Simulation summary

When trigonal Mg3HgZn2Te6 (P3m1) is calculated with rSCAN (remark: doubtful: it includes the strain energy of another functional's geometry), the E_f is -0.72 eV per atom.
We ran MS-PBEl on cubic Mg4ZnCd3Hg4 (P-43m) (constrained to the Mg4ZnCd3In4 lattice) and found that its calculated bandgap is 0.00 eV.
When rhombohedral magnesium dibromide (MgBr2) (R-3m) (constrained to the MgCl2 lattice) is calculated with r2SCAN+D3(BJ), the average nearest-neighbour interatomic distance is 2.574 Å and the average Br-site bond length (3 nearest neighbors) is 2.574 Å.
When tetragonal ordered Si0.125Ge0.875 (P-4m2) (-1% axial strain in the [110] direction) is calculated with hybrid DFT (HSE06), the atomic volume is 22.4 Å³/atom.
We ran hybrid DFT (HSE06) on tetragonal V2Pd (P4/nmm) and found that its density of states within about 0.2 eV of the Fermi energy is 0.638 states/eV per atom.
We ran DFT (r2SCAN) on orthorhombic cobalt monoboride (CoB) (Pnma) and found that its longest B–neighbour distance in the first coordination sphere is 2.127 Å.
When trigonal InGa3PSb3 (P3m1) (-3% [1-100] uniaxial strain, lateral dimensions fixed) is calculated with DFT (PBEsol), the lowest ω_opt(Γ) (< 0 if imaginary) is 26.92 cm^-1.
When tetragonal Ti4CN2 (I4/mmm) (constrained to the Hf4CN2 lattice) is calculated with DFT (r2SCAN), the density of states within about 0.2 eV of the Fermi energy is 0.732 states/eV per atom.
We ran DFT (r2SCAN) on Ta2W2Nb (I4mm) and found that its atomic volume is 17.0 Å³/atom.
We ran DFT (PBEsol) on monoclinic HfWTi2Si4 (Pm) (constrained to the HfZrTi2Si4 lattice) and found that its density of states within about 0.2 eV of the Fermi energy is 0.555 states/eV per atom.
We ran mBEEF on tetragonal ordered IrIn0.5Ga0.5 (P4/mmm) and found that its atomic volume is 14.9 Å³/atom.
We ran PET-OMAD-S+D3(BJ) (machine-learned potential) on monoclinic Rb2NaInI4 (P2/m) ((100) plane strained biaxially by +1.5%) and found that its atomic volume is 39.7 Å³/atom.
When Cd2PtO4 (Pbam) is calculated with DFT (r2SCAN), the atomic volume is 12.2 Å³/atom.
We ran DFT (r2SCAN) on orthorhombic Ga3P2As (Pmn21) and found that its calculated bandgap is 1.62 eV.
We ran PET-OMat-S (machine-learned potential) on tetragonal TiCo4Ag3 (I4/mmm) and found that its atomic volume is 14.0 Å³/atom.
We ran DFT-LDA on orthorhombic Cs4Cd2SnSi (Amm2) and found that its VRH shear modulus G is 5.87 GPa, its Hill Young's modulus E_H is 15.66 GPa, its ν_VRH is 0.333, its longitudinal sound speed in the polycrystalline material is 2.223 km s⁻¹ and its transverse acoustic velocity v_T in polycrystalline form is 1.112 km s⁻¹.
When trigonal Ta3V2CN4 (P3m1) is calculated with DFT (r2SCAN), the atomic volume is 10.1 Å³/atom.
We ran hybrid DFT (HSE06) on rhombohedral PbSi3Ge4 (R3m) and found that its density of states within about 0.2 eV of the Fermi energy is 0.067 states/eV per atom.
When tetragonal Ta3W2Mo (P4/mmm) is calculated with DFT-LDA, the density of states within about 0.2 eV of the Fermi energy is 0.717 states/eV per atom.
We ran hybrid DFT (HSE06) on monoclinic Cu2In (C2/c) ((010) plane strained biaxially by +1.2%) (remark: without LO-TO splitting) and found that its maximum zone-center phonon frequency (no LO-TO splitting) is 194 cm^-1.
We ran PET-MAD-S 1.6 (machine-learned potential) on AlN (P42/mnm) (-1.5% uniaxial strain along [110]) and found that its strain energy E_s is 2.309 meV/atom and its uniaxial stress (+ tensile, − compressive) is -4.515 GPa.
We ran PET-OMAD-S (machine-learned potential) on Tl2SnHg2Te4 (C2/m) (remark: without LO-TO splitting) and found that its maximum zone-center phonon frequency (no LO-TO splitting) is 130 cm^-1.
When monoclinic CoTlSi (P21/m) is calculated with hybrid DFT (HSE06), the lowest ω_opt(Γ) (< 0 if imaginary) is 46.28 cm^-1.
When Mg2Zn2S3Te (Cmmm) is calculated with DFT (PBEsol) (remark: without LO-TO splitting), the maximum zone-center phonon frequency (no LO-TO splitting) is 292 cm^-1.